Within LAK on r2SCAN geometries, an O atom (bonded to 3 In; to 4 In without the defect; 3.37 Å from the defect) at an O vacancy (charge +2; the missing O was bonded to 4 In; nearest metals In at 2.5 Å, In at 2.5 Å, In at 2.5 Å, In at 2.7 Å and In at 3.5 Å) in amorphous In2O3 (a-In2O3) (remark: such values missed their lab check; a learned potential made the glass) is found to have a ¹⁷O C_Q of 4.84 MHz. Within r2SCAN on HSE06 geometries, F at the O position paired with Y at the Hf position in ordered Hf0.5Zr0.5O2 (Pc, #7) (polar orthorhombic phase, Hf and Zr in alternate (001) planes, charge +1, spin 1/2, on the O site with 2 Hf and 1 Zr at a mean 2.11 Å, about C1 symmetry, nucleus: Y with 1 F at 2.20 Å and 6 O at 2.20 to 2.35 Å, part of the defect, 2.35 Å from the atom with the most spin) (remark: a lower, rearranged state exists) is found to have an integrated spin magnetization in the atom's Voronoi volume of -0.002 electrons.